First-principles data

Within GGA-PBE, SrSnHfZrO₆ in R3m (-1.5% biaxial (0001) strain at constant perpendicular cell length) is found to have a computed smallest direct gap of 3.473 eV.

InAlN₂ (indium aluminum nitride) in Pna2₁ was studied in PBE0@PBE, where its computed smallest direct gap equals 3.376 eV. Measurements on Al0.5In0.5N (alloy, wurtzite, P63mc) find an optical gap of 2.56 eV (film, sputtered on sapphire, degenerate n-type 10^20-10^21 cm-3, Burstein-Moss shifted).

YAl₅N₆ (yttrium aluminum nitride) in P3̄m1 was studied in DFT-LDA, where its computed smallest direct gap equals 1.106 eV.

Within B3LYP, Ge₅C₃ in P4̄3m (+2% strain applied along the [001] axis) is found to have a computed smallest direct gap of 0.545 eV.

Within PBE0@PBE, Li₂TaNbO₆ (lithium tantalum niobium oxide) in C2 (+2% strain applied along the [001] axis) is found to have a computed smallest direct gap of 6.675 eV.

Within HSE, FeTeS in Pmn2₁ (sheared by +2.25% between the [001] and [100] axes) is found to have a computed smallest direct gap of 1.404 eV.

Within WC, Sr2HfZrO6 in P4/mmm is found to have a computed smallest direct gap of 3.655 eV.

chalcopyrite silver gallium diselenide in I4̄2d was studied in PBE0@PBE, where its computed smallest direct gap equals 1.965 eV. In experiments on AgGaSe2 (I-42d), the band gap is 1.83 eV (chalcopyrite, 300 K).

Within HSE, HfSi₃C₄ in P3m1 is found to have a computed smallest direct gap of 1.628 eV.

Within HSE, wurtzite aluminum arsenide in P6₃mc is found to have a computed smallest direct gap of 2.545 eV. In experiments on AlAs (F-43m), the smallest direct gap is 3.02 eV (300 K).

Within PBE+D3(BJ), NaSi2N3 in Cmc21 (+1.12% shear strain between [100] and [001]) is found to have a computed smallest direct gap of 4.468 eV.

Within HSE06@PBE, GeSnO₄ in P6̄m2 is found to have a computed smallest direct gap of 4.026 eV.